Ir(EtCp)(chd) adsorbed on Ir(211) precovered with 7.7 NH per nm², 1.82 nm² cell, chd: 1,3-cyclohexadiene | rev-vdW-DF2 (remark: this method missed its lab check on clean surfaces; an adsorbate's ring lies on the surface, and has nearly left its metal; it binds differently on the clean surface) | adsorption energy penalty vs. the clean surface (positive = weaker binding) 3.03 eV
Si3N4 on polar-face Al0.25Ga0.75N, N vacancy (charge +3; 3.7 Å into the amorphous Si3N4 from the interface at the N face (000-1) of Al0.25Ga0.75N; nearest its centre are Si at 2.7 Å, N at 2.7 Å and N at 2.8 Å) in a stack | PBEsol on HSE06 geometries (remark: atoms' shifts narrowly missed their lab check; one small model of the interface; includes a wider rearrangement of the stack; atoms move off their sites; a bond of the stack has broken) | defect-induced initial-state Si 2p core-level shift for one atom 2.7 Å from the defect center 0.21 eV | defect-induced initial-state N 1s core-level shift for one atom 2.7 Å from the defect center 1.91 eV | defect-induced ΔEB(N 1s) (initial state, one atom 2.8 Å from the defect center, lower of 2 distinct values there) 0.86 eV | defect-induced initial-state N 1s binding-energy shift for one atom 2.8 Å from the defect center (higher-valued of 2 site types at that distance) 1.05 eV | defect-induced ΔEB(N 1s) (initial state, one atom 3.0 Å from the defect center, lower of 2 distinct values there) 0.76 eV | defect-induced initial-state N 1s binding-energy shift for one atom 3.0 Å from the defect center (higher-valued of 2 site types at that distance) 1.81 eV
N1 Nb1 [P-6m2], vacancy-mediated migration of tantalum, on Nb's site, paired with a vacancy of Nb | r2SCAN | QTAIM charge of Ta in the ground-state configuration 1.79 e | Ta magnetic moment in the lowest-energy configuration 0 Bohr magnetons | defect relaxation volume in the ground state -4.9 Å3 | nearest tantalum-nitrogen separation in the lowest-energy state 2.14 Å
rutile SnO2 [P42/mnm], Ga on Sn's site next to a vacancy of O, charge +2, spin 1/2, about Cs symmetry, nucleus: Ga with 5 O at 1.84 to 2.19 Å, part of the defect, 2.19 Å from the atom with the most spin | PBEsol on HSE06 geometries | ⁶⁹Ga quadrupolar coupling constant CQ 33.1 MHz | Voronoi spin population of the atom -0.007 electrons
hydroxyl-terminated wurtzite ZnO(0001) with bridging OH at a surface density of 5.6 nm⁻², Sn atom (in C5H15N2Sn; bonded to 2 N and C, and to 2 O of the surface) of the adsorbed product of the step O-H* + SnMe(NMe2)3 → O-SnMe(NMe2)2* + HNMe2, coverage 0.92 per nm² | r2SCAN ΔSCF on r2SCAN+rVV10 geometries (remark: its lab check passed, but had no case like this; the slab has an unscreened polarization field; the slab's own field lowers the top's lines by roughly 0.2 eV against the substrate's; its calibration, in a metal, may not carry over; the product may have lower forms) | binding energy Eb of the tin 3d5/2 level with respect to the vacuum level of the surface without adsorbates (calibrated to one measured line) 489.15 eV
In-Ga-Zn oxide (amorphous, 1:3:6 metal atomic ratio), O atom (bonded to 1 In, 1 Ga and 2 Zn; 2.38 Å from the defect) at an O vacancy with one H 2.9 Å away (charge -1; as H on metal; the missing O was bonded to 1 Ga and 3 Zn; the metals nearest to the vacant site are Zn at 1.7 Å, Ga at 1.7 Å, Zn at 1.7 Å, Zn at 2.6 Å and Zn at 2.9 Å) | HSE06 on r2SCAN geometries (remark: such values missed their lab check; a learned potential made the glass; metals trap two of the electrons, and in HSE06 such forms are almost never as stable as charge +1; the sign means little, as η is near 1) | ¹⁷O QCC (C_Q) -0.81 MHz
a-In-Ga-O (cation ratio In:Ga = 1:5), H atom (neighbours Ga at 1.67 Å (which has 3 O), Ga at 1.76 Å (3 O); nearest O at 2.59 and 2.71 Å) at an O vacancy holding one H (charge +1; as H on metal; the missing O was bonded to 1 In and 2 Ga; nearest metals Ga at 1.6 Å, Ga at 2.0 Å, In at 2.5 Å, Ga at 3.3 Å and Ga at 3.6 Å) | LAK on r2SCAN geometries (remark: such values missed their lab check, which had only other elements; a learned potential made the glass) | nuclear quadrupole coupling constant C_Q of ²H 0.076 MHz | η (EFG) 0.25
amorphous In-Ga oxide (In:Ga = 3:1), In atom (neighbours O at 2.02, 2.28, 2.31, 2.35 and 2.55 Å; H at 1.72 Å; nearest metal In at 3.27 Å; 1.72 Å from the defect) at an O vacancy holding one H (charge -1; as H on metal; the missing O was bonded to 3 In and 1 Ga; nearest metals Ga at 1.7 Å, In at 1.9 Å, In at 2.4 Å, In at 2.5 Å and In at 3.6 Å) | r2SCAN (remark: not checked against measurements; a learned potential made the glass; it may ionize in a larger cell; metals trap two of the electrons, and in HSE06 such forms are almost never as stable as charge +1; without the cell's charged background, about 0.2 eV higher per unit of positive charge; with the core hole its sign may differ) | initial-state In 1s core-level shift (CLS) from the mean In binding energy in the defect-free film 0.28 eV | In 1s binding energy shift in the initial-state approximation, relative to the same atom without the defect 0.01 eV